DFT results

## Ti$_{5}$Ge$_{3}$ (titanium germanide) (P6$_{3}$/mcm)
optB86b-vdW results
spin moment per Ti atom: 0.00 Bohr magnetons

## cubic nickel disulphide
revTPSS results
ΔH$_{f}$: -0.23 eV per atom
experiment: formation enthalpy -34 kcal/mol (298 K)

## CuInTe2 (I-42d)
RPBE results
bulk elastic modulus: 37 GPa
experiment: bulk modulus 45.4 GPa (chalcopyrite)

## KClO4 (Pnma)
HSE06+D3 results
lattice parameter along the a axis: 8.711 angstrom
unit-cell edge length b: 5.642 angstrom
length of lattice vector c: 7.195 angstrom
experiment: a = 8.82 Å (oP24, on the paper's own axes)